Formula, Space group, System, Theory, Remark, Result
TaW2Mo, No. 71, at 4 GPa, DFT (PBEsol), -, DOS within ~0.2 eV of EF 0.390 states/eV per atom; mean Fermi speed 7.985 10⁵ m/s
PdGe (palladium monogermanide), No. 198, -, rMS-RPBEl, "doubtful: the average over energy may be far from the value at the Fermi level itself, and can even change the other way", DOS within ~0.2 eV of EF 0.304 states/eV per atom